| Crystal | Symmetry | Case | Theory | Remark | Result |
|---|---|---|---|---|---|
| beta-gallium oxide | - | zinc-iron pair (Zn(Ga)–Fe(Ga)), charge -1, spin 5/2, on the Ga site with 4 O at a mean 1.84 Å and the Ga site with 6 O at a mean 2.00 Å, about C1 symmetry, nucleus: O with 3 Ga at 1.85 to 2.09 Å and 1 Fe at 2.15 Å, 2.15 Å from the atom with the most spin | r2SCAN on HSE06 geometries | in a test radical the isotropic part was over 25% off the all-electron value | ¹⁷O Fermi contact term -10.7 MHz; anisotropic ¹⁷O hyperfine coupling constant b (A∥ = a + 2b) -2.75 MHz |
| reaction Ir(CH2CHCHCH2)(Cp)* + O* → Ir(CH2CHCCH2)(Cp)* + OH* on Ir(211) precovered with 7.7 O per nm² | - | in-plane cell area 1.82 nm² | rev-vdW-DF2 | - | stretched C-H bond length in the TS geometry (bond breaking) 1.43 Å; d(H–O) at the transition state for the incipient bond 1.18 Å; magnitude of the TS imaginary frequency with the slab atoms held fixed 1372 cm^-1; net Bader charge of the adsorbate at the transition state -0.08 e; ΔZPE‡ (forward) -0.22 eV |
| distorted, bare (100) slab of cubic TaN | - | surface Ta atom (bonded to 5 N and H; 0.7 Å below the adsorbate-free surface's top heavy atom) beside intact adsorbed Sn(NMe2)4, coverage = 0.65/nm2 | r2SCAN ΔSCF on r2SCAN+rVV10 geometries | its lab check passed, but had no case like this; the thin slab distorts; the surface is metastable, as it has a lower form; the slab is probably too thin, so it may be 0.4 eV off; its calibration, in a metal, may not carry over; at best metastable, as a reacted form is lower | Ta 4f7/2 binding energy (referenced to the Fermi level, calibrated to one measured line) 23.79 eV |
| amorphous SiO2 with 4.1 F per nm² | - | etch step (*O)2SiF2 + ClF3(g) → (*O)SiF3 + *OClF2 (ClF3 breaking the Si-O back bond), at the Si that starts bonded to F at 1.56, F at 1.58, O at 1.60 and O at 1.61 Å, whose 1.61 Å bond breaks, 1.45 nm² cell | rev-vdW-DF2//r2SCAN+rVV10 | not checked against measurements; one patch of a glass that a learned potential made; one site of one small amorphous model; other bonds change too; the surface is metastable, as it has a lower form | E(product) − E(separated reactants) at the best site found -0.49 eV |
| Ta diffusion along the coincidence interface of Rh(111) with O-terminated α-quartz SiO2(0001) | - | domain-matched at 13:4 surface unit cells, 13.9° twist, SiO2 carrying strains of -1.5% and -1.5% | r²SCAN | this method missed its lab check; an idealized interface; metastable, as the host can rebuild around the defect | activation energy for migration of the Ta interstitial or interstitialcy along [-101] 2.07 eV; activation energy for migration of the Ta interstitial or interstitialcy along [1-21] 2.07 eV |
| NbSi2(10-12) surface reaction SiH3Cl* → SiH2Cl* + H* (Si-terminated slab, 13.7 at./nm² of preadsorbed Si) | - | in-plane cell area 1.53 nm² | RPBE//rev-vdW-DF2 | not checked against measurements; the surface itself rearranges; the layer has a lower arrangement that the search missed | reaction energy relative to isolated adsorbed species, without coadsorbate interactions -1.00 eV |
| gaseous AlMe2(hmds) | - | name: (bis(trimethylsilyl)amido)dimethylaluminium | G0W0@ωB97X-D3(BJ)//ωB97X-D3(BJ) | not checked against measurements | binding energy of occupied level 2 counted down from the HOMO, degenerate levels counted once 10.1 eV; binding energy of occupied level 3 counted down from the HOMO, degenerate levels counted once 10.1 eV; binding energy of occupied level 4 counted down from the HOMO, degenerate levels counted once 10.7 eV; binding energy of occupied level 5 counted down from the HOMO, degenerate levels counted once 11.5 eV; binding energy of occupied level 6 counted down from the HOMO, degenerate levels counted once 11.8 eV; binding energy of occupied level 7 counted down from the HOMO, degenerate levels counted once 12.9 eV |
| sapphire (alumina) | - | vacancy-carbon pair (V(O)–C(Al)), total magnetization (μB): 1 for q = -2, 0 for q = -3, metastable minimum for q = -2 | HISS | it has rearranged away from the named sites; the same atoms are lower as another defect; one charge is never the lowest (negative U); a lower electronic state was found; the carrier changes its orbital on the way; one vibration describes it poorly; such barriers missed their lab check, and real ones can be far lower | classical electron capture barrier at charge -2 from the configuration coordinate diagram 0.18 eV |
| reaction SiH2Cl2* → SiHCl2* + H* on Si-terminated PtSi(011) (axes b < a < c) precovered with 3.8 CH2CHCH2 per nm² | - | in-plane cell area 1.58 nm² | harmonic transition-state theory on rev-vdW-DF2 | this method missed its lab check on clean surfaces' barriers | base-10 logarithm of the forward reaction rate constant in s⁻¹ at 200 °C 3.2; base-10 logarithm of the forward reaction rate constant in s⁻¹ at 300 °C 4.6; base-10 logarithm of the forward reaction rate constant in s⁻¹ at 400 °C 5.6; common logarithm of the rate constant of the back reaction in s⁻¹ per site, at 300 °C and unit coverages 0.6; log10(sr) at 300 °C, with sr the reactive sticking coefficient without blocking by the layer -7.8 |
| abstraction reaction Ta(CH3O)5 + CH3 → Ta(CH3O)4(HCHO) + CH4 in the gas phase | - | - | ωB97M-V//ωB97X-D3(BJ) | this method missed its lab check on transition metals' reaction enthalpies | enthalpy change of the reaction at 298 K -48.0 kJ mol⁻¹; Gibbs free energy change for the reaction at 100 °C and 1 bar -47.4 kJ mol⁻¹; Gibbs free energy change for the reaction at 200 °C and 1 bar -47.1 kJ mol⁻¹; Gibbs free energy change for the reaction at 300 °C and 1 bar -46.8 kJ mol⁻¹; Gibbs free energy change for the reaction at 400 °C and 1 bar -46.4 kJ mol⁻¹ |
| the gas-phase oxidative addition IrH(PF3)3 + NH3 → IrH2(NH2)(PF3)3 | - | - | transition-state theory with Eckart tunneling on PBE0-D3(BJ)//ωB97X-D3(BJ) | the same calculation in ωB97M-V missed its lab check on rates; in ωB97M-V at 300 °C it's limited by the product's own Gibbs energy, so only an upper bound; a species has a lower, rearranged form; needs a change of spin, so may be far slower; may be far slower at low pressure; strong spin-orbit coupling is left out; the path may end in a higher isomer of the product; a species is a high-lying triplet, not what would really form | log10 of the singlet-channel high-pressure limiting rate coefficient in cm³ molecule⁻¹ s⁻¹ at 100 °C -44.5; log10 of the singlet-channel high-pressure limiting rate coefficient in cm³ molecule⁻¹ s⁻¹ at 200 °C -37.8; log10 of the singlet-channel high-pressure limiting rate coefficient in cm³ molecule⁻¹ s⁻¹ at 300 °C -33.4; log10 of the singlet-channel high-pressure limiting rate coefficient in cm³ molecule⁻¹ s⁻¹ at 400 °C -30.2 |
| short-circuited CoSi2/o-HfO2/CoSi2 heterostructure (polar Pca2_1 phase, Co-terminated electrodes, all layers (001)-oriented) | - | film thickness 8 cation planes, fluorite-structured CoSi2 strained in-plane to match the film, atomically sharp interfaces, single-domain state, P measured from cubic fluorite | HSE06 band edges on the r2SCAN+rVV10 line-up | this method missed its lab check; the electrode is strained by up to 5.6% | EF − EV at the interface that the polarisation points towards 2.36 eV |
| a-InGaZnO (In:Ga:Zn = 2:1:3) | - | O atom (bonded to 1 In and 3 Zn at 1.96 to 2.30 Å), melt-quench model no. 4, without defects | r²SCAN | such values missed their lab check; a learned potential made the glass | nuclear quadrupole coupling constant C_Q of ¹⁷O 3.07 MHz; quadrupolar asymmetry 0.12 |
| polar Pca2₁ HfO2 containing Er on 6.25% of cation sites together with compensating O-site vacancies on 1.56% of O sites | - | ε = 0% (biaxial), (111) film, Hf30Er2O63 SQS supercell, uniform P reversal along the tetragonal-mediated path | r2SCAN+rVV10 | - | average relative displacement of anions and cations on polarization reversal 0.539 Å; average dynamical charge per anion along the switching path -1.94 e |
| C_i near the a-Al2O3/a-InGaZnO4 interface | - | 0.8 Å into the amorphous InGaZnO4 from interface 1, bonded to 1 Ga + 1 O at charge +2, Fermi level at the VBM of amorphous InGaZnO4, against graphite | r²SCAN | one site in one model; not converged with the cell's size; not checked against measurements | ΔHf (q = +2) -1.15 eV |
| GB diffusion of Mg in the Σ5 (310)[001] symmetric tilt GB of fcc Cu | - | - | r²SCAN | this method missed its lab check | energy barrier for migration along [001] of the pair formed by Mg on a Cu site and a Cu vacancy 1.32 eV; energy barrier for migration along [1-30] of the pair formed by Mg on a Cu site and a Cu vacancy 1.38 eV; activation energy for migration of the Mg interstitial or interstitialcy along [1-30] 1.52 eV |
| •Ga≡As3 defect near the HfO2/GaAs(110) interface | - | 1.0 Å into the GaAs from interface 1, the upper (110) face of GaAs against HfO2, total charge +1, reaction: Ga-H + H on an anion → bare Ga + H2 | HISS | one path at one site in one model; not checked against measurements | reverse barrier 0.42 eV |
| baddeleyite (zirconia) | - | vacancy-lanthanum pair (V(O)–La(Zr)), charge 0, spin 1/2, on the O site with 3 Zr at a mean 2.09 Å, about C1 symmetry, nucleus: Zr with 6 O at 2.03 to 2.28 Å, with the most spin | r2SCAN on HSE06 geometries | - | Voronoi spin population of the atom 0.247 electrons |
| the reaction IrCl(CO)3* → IrCl(CO)2* + CO* on Al/Ir-terminated IrAl(110) precovered with 3.9 C2H5 per nm² | - | 1.02 nm² cell | optB88-vdW//rev-vdW-DF2 | the same calculation in rev-vdW-DF2 missed its lab check on clean surfaces' barriers; any barrier to entering the layer is left out | transition-state energy referenced to the vapor-phase reactant -2.41 eV |
| CuCl(110) | - | ligand transfer Cl* + HCOOH → HCOO* + HCl, which hands HCOO to a top Cu atom (originally bonded to 3 Cl), surface area of 1.60 nm² per cell | RPBE//r2SCAN+rVV10 | r2SCAN+rVV10 missed its lab check on barriers; a lower path may exist; the whole slab distorted, so it may not be the real surface | Ea from the adsorbed state 1.38 eV; ΔETS (relative to the separated reactants) 1.40 eV; backward barrier from the adsorbed product state 0.52 eV |
| IrSi (iridium monosilicide) | Pnma, #62 | Ag impurity, element-rich limits at μi = μi(pure element) or where a vacancy formation energy reaches zero, other compounds neglected | r²SCAN | not checked against measurements | Ir-rich equilibrium activation enthalpy of interstitial diffusion, with its most stable site as the zero of energy 2.95 eV; Si-rich equilibrium activation enthalpy of interstitial diffusion, with its most stable site as the zero of energy 4.42 eV |
| GaAs(110) fully covered by OH on the top Ga sites and H on the top As sites, one per site | - | reaction O-H* + ZnEt2 → O-ZnEt* + C2H6 (first ligand exchange), A = 1.35 nm² per surface cell | HSE06-D3(BJ)//r2SCAN+rVV10 | not checked against measurements | E_ads before reaction (negative = bound) -0.89 eV; energy change on going from the separated reactants to the separated products -1.40 eV; reaction energy from separated reactants to adsorbed products, before desorption -1.68 eV; desorption energy of the gas-phase product 0.28 eV |
| bare, unpassivated (100) TiN | - | O atom (in CH3O; bonded to C, and to Ti of the surface) of the adsorbed product of the step MeOH → OMe* + H* (MeOH dissociates at a bond to H), coverage = 0.86/nm2 | r2SCAN ΔSCF on r2SCAN+rVV10 geometries | its lab check passed, but had no case like this; the program warned about the relaxation's electronic state; the product may have lower forms | O 1s binding energy (referenced to the Fermi level, calibrated to one measured line) 531.20 eV |
| P21/c monoclinic Hf0.5Zr0.5O2 with cation-site Al (6.25%) and anion-site H (3.12%) | - | cell and ions relaxed to zero stress, single Hf15Zr15Al2O62H2 SQS cell | r²SCAN | not checked against measurements | theoretical band gap Eg (counting any defect levels) 4.15 eV |
| aqueous oxidation of the Si-Si bond of SiH(OH)-SiH2 in the ring SiH(OH)(SiH2)5 (a cluster model of amorphous silicon) by H2O2 | - | 3 additional explicit water molecules, 1 M etchant, stepwise oxidation | r2SCAN-D4/SMD//B3LYP-D4 | this method missed its lab check | effective activation Gibbs energy at 25 °C (maximum rise above the lowest preceding minimum, reactants included) 69.8 kJ mol⁻¹; log10 of the Eyring rate constant per bond (s⁻¹) at 25 °C and 1 M etchant 0.6 |
| (CH3)2NNH2* dissociation into N(CH3)2* and NH2* on Rh(111) with 7.9 preadsorbed NH per nm² | - | in-plane cell area 1.01 nm² | r2SCAN+rVV10//rev-vdW-DF2 | the same calculation in rev-vdW-DF2 missed its lab check on clean surfaces' barriers; the layer rearranges into a higher form than its reference, and a lower one may exist; the slab's lower magnetic state isn't used | activation energy (Ea) relative to the adsorbed reactant state 1.15 eV; transition-state energy referenced to the vapor-phase reactant 0.40 eV |
| cubic lanthanum oxide | Ia-3, #206 | phosphorus-on-lanthanum substitution (P(La)), substitutional site 8a, coordination number 6 with O ligands, mean bond length at the site 2.45 Å | r²SCAN | - | net atomic charge of P from Bader analysis, defect charge state +2 3.85 e; net atomic charge of P from Bader analysis, defect charge state 0 2.28 e |
| fluorinated anatase TiO2(101), with 5.2 terminal F and 5.2 bridging F per nm², after adsorbing 6.9 HF per nm² | - | surface area of 1.16 nm² per cell | r2SCAN+rVV10 | a rebuilt layer, which a real surface needn't reach | ⟨q_Bader⟩, added H, CN_O = 1 0.67 e; average H–O distance for added H with 1 bonded O neighbours 0.981 Å |
| α-quartz GeO2 | P3121 | N on O's site next to Y on Ge's site, charge 0, spin 1, about C1 symmetry, nucleus: O with 1 Ge at 1.70 Å and 1 Y at 2.08 Å, 2.91 Å from the atom with the most spin | PBEsol on HSE06 geometries | - | ¹⁷O Fermi contact term -4.33 MHz; anisotropic ¹⁷O hyperfine coupling constant b (A∥ = a + 2b) -3.34 MHz; electric quadrupole interaction constant eQV_zz/h of O-17 -5.67 MHz; Voronoi spin population of the atom 0.041 electrons |
| 4H-SiC | P63mc | P on C's site next to interstitial C, on the quasi-cubic site of C, net spin 0 μB at charge +3 and 1 μB at charge +2, in a metastable form at charge +3 | HISS | it has rearranged away from the named sites; the pair isn't bound at some charges; such values missed their lab check | vertical emission energy for radiative electron capture at charge state +3 2.21 eV; vertical hole photoionization energy of the defect in charge state +3 1.47 eV |
| the gas-phase oxidative addition RhCl3 + CH3CH2I → Rh(C2H5)Cl3I | - | - | ωB97X-D3(BJ) | a species has a lower, rearranged form | interatomic distance of the former C–I bond in the product 3.39 Å; MBO of the broken C–I bond in the product 0.00; Rh–C internuclear separation for the product's new bond 2.05 Å; Mayer bond order between the newly bonded Rh and C atoms in the product 0.95; Rh–I internuclear separation for the product's new bond 2.62 Å; Mayer bond order between the newly bonded Rh and I atoms in the product 0.68 |
| CH3CHCH2* → CH3CCH2* + H* on the Al-terminated NiAl(100) surface | - | - | harmonic transition-state theory on rev-vdW-DF2 | this method missed its lab check on barriers | base-10 logarithm of the forward reaction rate constant in s⁻¹ at 200 °C 2.7; base-10 logarithm of the forward reaction rate constant in s⁻¹ at 300 °C 4.6; base-10 logarithm of the forward reaction rate constant in s⁻¹ at 400 °C 5.9; common logarithm of the rate constant of the back reaction in s⁻¹ per site, at 300 °C and unit coverages 4.2; log10 of the reaction probability per incident gas molecule at 300 °C 0.0 |